Calculated properties

Task: estimate the r2SCAN+U result for cubic Ba2YCrO6 in Fm-3m, no. 225.
Answer: maximum atomic magnetic moment μ_max 0.99 Bohr magnetons, Js 0.08 T and min(E_non-FM) − EFM 5 meV per magnetic atom

Q: What does r2SCAN+U, with Gd³⁺ and U = 5 eV give for orthorhombic GdScO3 in Pnma, no. 62 (U: 5, valence: 3)?
A: The r2SCAN+U energy of the highest occupied 4f state is -4.9 eV and the lowest empty 4f level in r2SCAN+U is 7.0 eV.

Task: estimate the DFT-PBE result for monoclinic Lu3AlO6 in P2_1/c, no. 14.
Answer: net spin moment 0.00 μB per atom

Task: estimate the DFT (r2SCAN) result for Zr3MnSb5 in P63/mcm.
Answer: crystallographic density Dx 7.60 g/cm^3, energy relative to competing phases 210 meV/atom, cohesive energy Ec 4.09 eV/atom and density of states at the Fermi level 0.63 per eV per atom

Task: estimate the DFT-PBE result for cubic CaO2 in Pa-3, no. 205 (nonmagnetic calculation).
Answer: mean atomic volume 13.6 Å³ per atom

In experiments on Ca2B2O5 (phase not stated), the formation enthalpy is -651.6 kcal/mol (298 K).
Q: What does DFT (r2SCAN) give for Ca2B2O5 in P-1?
A: The formation energy per atom is -3.06 eV/atom.

Task: estimate the DFT (r2SCAN) result for orthorhombic KCuCo2Se3 in Fmmm, no. 69.
Answer: calculated Eg (direct) 0.33 eV

Task: estimate the DFT (r2SCAN) result for monoclinic KMo2Cl5F2 in C2, no. 5.
Answer: maximum atomic magnetic moment μ_max 1.53 Bohr magnetons and Js 0.00 T